With r2SCAN+rVV10, we obtain for At1 Br5 Zr2 (space group Amm2, No. 38) a splitting of the top two valence bands of 2.38 eV.
With r2SCAN shifted to the HSE06 gap, we obtain for As2 Ba2 Fe2 N1 (space group C2/m, No. 12) a refractive index at 589 nm at 21° to the c axis of 3.04, an index of refraction for b-polarized light (589 nm) of 4.27 and a refractive index at 589 nm for light polarized at 12° to a of 4.79.
With r²SCAN, we obtain for Ag1 La2 Pd3 Zn4 (space group P-4m2, No. 115) (remark: metallic, and in good metals electrons carry most of the heat) a Pugh's ratio B/G of 6.31, a longitudinal sound velocity of 3.71 km/s, a sound velocity vT (shear mode) of 1.34 km/s, an average speed of sound of 1.52 km/s, a Debye temperature TD of 168 K and a κL,min of 0.49 W m⁻¹ K⁻¹.
Calculations on Ca1 In4 Mg2 Sr1 (space group R-3m, No. 166) with r²SCAN yield a width of the energy range where the principal components of Re ε differ in sign of 0.00 eV and an average interband contribution to Im(ε) in the 800–2500 nm range of 40.
Calculations on Cl1 La1 Te1 (space group Pnma, No. 62) with r2SCAN+rVV10 yield an elastic stiffness constant C44 of 34.5 GPa, an elastic stiffness constant C55 of 29.5 GPa and an elastic stiffness constant C66 of 43.6 GPa.
With r²SCAN, we obtain for Pd9 Pt1 Zn2 (space group P4/mmm, No. 123) an unscreened free-electron (Drude) plasma energy of 4.51 eV, a smallest eigenvalue of the unscreened plasma frequency tensor of 3.50 eV, a plasmonic figure of merit −ε′/ε″ at 633 nm of 0.84, a total solar absorptance of an opaque surface of 27 %, a luminous transmittance of a 10 nm thick film of 25 % and a width of the energy range where the principal components of Re ε differ in sign of 0.00 eV.
With r²SCAN, we obtain for Ir1 Rh1 Si2 Y2 (space group Pmc2_1, No. 26) an Im ε_inter at ħω = 0.5 eV of 32, an Im ε_inter at ħω = 0.75 eV of 24, an Im ε_inter at ħω = 1 eV of 28, an Im ε_inter at ħω = 1.25 eV of 24, an Im ε_inter at ħω = 1.5 eV of 18 and an Im ε_inter at ħω = 2 eV of 13.
With r2SCAN+rVV10, we obtain for I1 O2 U1 (space group Cmcm, No. 63) a shortest U–O bond length of 2.06 Å and a shortest U–I bond length of 3.17 Å.
Calculations on Sr2NiTaO6 (space group Fm-3m) with r2SCAN+U yield a net magnetization of 0.096 T and a spin polarization at the Fermi level of 100 %.
With r2SCAN+rVV10, we obtain for C15H17N3OS (space group P-1, No. 2) a splitting of the top two valence bands of 0.58 eV.
With r2SCAN+U, we obtain for KCr(SO4)2 (space group P-3) a Bader partial charge averaged over K sites of 0.91 e, a Bader partial charge averaged over Cr sites of 2.01 e, a Bader partial charge averaged over S sites of 4.10 e and a Bader partial charge averaged over O sites of -1.39 e.
With r²SCAN, we obtain for Cu1 La3 Ru2 (space group P4/mmm, No. 123) a ρλ product along the least favorable axis of 25.0 ×10⁻¹⁶ Ω m².
With r2SCAN+rVV10, we obtain for C12H14Cl2 (space group P2_1/c, No. 14) an elastic stiffness constant C44 of 17.4 GPa, an elastic stiffness constant C55 of 8.0 GPa, an elastic stiffness constant C66 of 5.4 GPa, an elastic stiffness constant C15 of -1.4 GPa, an elastic stiffness constant C25 of 4.5 GPa and an elastic stiffness constant C35 of 2.7 GPa.
With r2SCAN+rVV10, we obtain for Cr1 Mn1 Se4 (space group P2/m, No. 10) a ρλ product along the least favorable axis of 41.9 ×10⁻¹⁶ Ω m² and a spin polarization P of the electric current of 39 %.
With r²SCAN, we obtain for Ir3 Sb4 U3 (space group I-43d, No. 220) a 5s orbital population per Sb atom (occupied states) of 1.5, a barycentre of the filled part of the Sb 5s band referenced to the Fermi energy of -9.75 eV, a 5p orbital population per Sb atom (occupied states) of 3.2 and a barycentre of the filled part of the Sb 5p band referenced to the Fermi energy of -3.31 eV.
Calculations on Cu1 Sb1 Sr1 (space group I4_1md, No. 109) with r2SCAN+rVV10 yield a N_4d(EF) of Sr in states/(eV·Sr atom) of 0.22, a N_3d(EF) of Cu in states/(eV·Cu atom) of 0.042, a N_5s(EF) of Sb in states/(eV·Sb atom) of 0.001 and a N_5p(EF) of Sb in states/(eV·Sb atom) of 0.15.